CSiSn (P$\bar{3}$m1, no. 164), +3% axial strain along [1$\bar{1}$00] at fixed cross-section; SevenNet-0 (machine-learned potential); lowest zone-centre optic mode frequency (negative when imaginary) 53.00 cm-1
CIn$_2$S (P$\bar{4}$m2, no. 115); r2SCAN meta-GGA; lowest zone-centre optic mode frequency (negative when imaginary) 100.1 cm-1; directionally averaged lattice thermal conductivity κ$_L$ at 300 K 30.00 W/(m·K); lattice thermal conductivity κ$_⊥$ (normal to c) at 300 K 33.31 W/(m·K); c-axis lattice thermal conductivity at 300 K 23.39 W/(m·K); average lattice thermal conductivity of the isotopically pure crystal at 300 K 30.22 W/(m·K)